compound & space group & case & method & result \\
\hline
Pb2MgWO6 & P21/c & - & PBEsol & median energy of the optical transitions 5.272 eV \\
CaNbVO6 & P1 & - & r²SCAN & median energy of the optical transitions 6.654 eV \\
Na3Ag3Bi2 & R-3m & - & Hartree-Fock & median energy of the optical transitions 7.019 eV \\
CaHfPb2O6 & F-43m & - & PBEsol & median energy of the optical transitions 6.007 eV \\
Cd2BiSbO6 & R-3 & - & HLE17 & median energy of the optical transitions 6.786 eV \\
osmium tetroxide & C2/c & at 1.5 GPa & rev-vdW-DF2 & median energy of the optical transitions 5.527 eV \\
Rb2PbCd2Se4 & C2/m & - & PBEsol & median energy of the optical transitions 4.192 eV \\
thortveitite-type scandium pyrogermanate & - & at 3 GPa & PBEsol & median energy of the optical transitions 8.635 eV \\
SiNH6F & R3m & - & r2SCAN+D3(BJ) & median energy of the optical transitions 10.84 eV \\
K2HfBr5I & I4mm & on the lattice of Tl2HfBr5I & rev-vdW-DF2 & median energy of the optical transitions 7.002 eV \\
NaHO & P4/nmm & - & rev-vdW-DF2 & median energy of the optical transitions 10.11 eV \\
In4AlP4Sb & Imm2 & -3% biaxial strain in the (001) plane & r²SCAN & median energy of the optical transitions 4.365 eV; energy relative to the unstrained cell 14.74 meV/atom; mean in-plane stress, positive in tension -3.097 GPa \\
Y2TaNbO8 & P2 & - & PBEsol & median energy of the optical transitions 8.129 eV \\
chalcopyrite-type CuPN2 & - & - & mBJ & median energy of the optical transitions 9.037 eV \\
Ca3CrO6 & R3 & - & PBEsol & median energy of the optical transitions 2.339 eV \\
BaAgAlF6 & P312 & at 6 GPa & TPSS & median energy of the optical transitions 14.21 eV \\